| compound | space group | functional | result |
|---|---|---|---|
| Nd3Ni13B2 | P6/mmm | r2SCAN meta-GGA | plasma frequency 2.43 eV; rms Fermi velocity 2.42 ×10⁵ m/s; resistivity times mean free path 21.9 ×10⁻¹⁶ Ω m²; lowest plasma frequency 2.34 eV; highest plasma frequency 2.48 eV; resistivity times mean free path along best axis 21.1 ×10⁻¹⁶ Ω m² |
| TbTlP2Se6 | P2_1 | r2SCAN+rVV10 | elastic constant (C44) 21.6 GPa; elastic constant (C55) 13.4 GPa; elastic constant (C66) 19.0 GPa; elastic constant (C15) 0.6 GPa; elastic constant (C25) 2.2 GPa; elastic constant (C35) 2.7 GPa |
| GaZnY2 | P4/mmm | r2SCAN meta-GGA | electrons per atom (filled shells, Y 4d) 2.3; band centre from the Fermi level (filled shells, Y 4d) -1.86 eV; electrons per atom (filled shells, Zn 3d) 9.9; band centre from the Fermi level (filled shells, Zn 3d) -7.23 eV; electrons per atom (filled shells, Ga 4s) 1.2; band centre from the Fermi level (filled shells, Ga 4s) -6.32 eV |
| TmPd2Si | Pnma | r2SCAN meta-GGA | electrons per atom (filled shells, Tm 5d) 2.0; band centre from the Fermi level (filled shells, Tm 5d) -3.01 eV; electrons per atom (filled shells, Pd 4d) 9.3; band centre from the Fermi level (filled shells, Pd 4d) -3.82 eV; electrons per atom (filled shells, Si 3p) 3.0; band centre from the Fermi level (filled shells, Si 3p) -3.73 eV |
| YSrSe2F | P4/nmm | r2SCAN meta-GGA | electron mass (in the ab plane) 0.26 m_e |
| PbFe2(SeO3)4 | P1 | r2SCAN+U | electron mass (at 13° from [110]) 14 m_e; electron mass (at 8° from c) 42 m_e |
| InCd2Cs3Br8 | P-3m1 | r2SCAN+rVV10 | energy above hull 79 meV/atom; cohesive energy 2.79 eV/atom; density 4.10 g/cm³ |
| Y6O5F8 | C222 | HSE06 hybrid DFT | calculated band gap 6.68 eV |
| Co2Sr3O7 | I4/mmm | r2SCAN+U | elastic constant (C11) 225 GPa; elastic constant (C12) 64.6 GPa; elastic constant (C13) 90.3 GPa; elastic constant (C33) 246 GPa; elastic constant (C44) 67.1 GPa; elastic constant (C66) 81.2 GPa |
| V3Tl2Br8 | C2/m | HSE06 hybrid DFT | sizes of the largest moments within atomic spheres (V) 2.58 μB |
| C22H20CoN6O10 | P-1 | HSE06 hybrid DFT | calculated band gap 2.86 eV |
| GaCu2EuSr2O7 | Ima2 | r2SCAN+U | calculated least direct gap 0.60 eV |
| MnAu4In | P4/mmm | r2SCAN meta-GGA | nearest neighbours (Au–Au) 2.73 Å; nearest neighbours (Mn–Au) 2.83 Å; nearest neighbours (Au–In) 2.91 Å |
| Ga4ZnCo | Ibam | r2SCAN meta-GGA | states at the Fermi level 0.23 per eV per atom |
| Mn2Pt3Ga | C2/m | r2SCAN meta-GGA | electrons per atom (filled shells, Mn 3d) 5.5; band centre from the Fermi level (filled shells, Mn 3d) -3.22 eV; electrons per atom (filled shells, Pt 5d) 9.1; band centre from the Fermi level (filled shells, Pt 5d) -3.87 eV; electrons per atom (filled shells, Ga 4s) 1.3; band centre from the Fermi level (filled shells, Ga 4s) -7.64 eV |
| AgPd2AuO4 | P2/m | r2SCAN meta-GGA | elastic constant (C44) 15.6 GPa; elastic constant (C55) 49.8 GPa; elastic constant (C66) 50.9 GPa; elastic constant (C15) 29.2 GPa; elastic constant (C25) 27.5 GPa; elastic constant (C35) 23.6 GPa |